Zr4N5, (100) film, about 11 Å thick, with O for the outermost N / LDA / calculated bandgap energy: 0.00 eV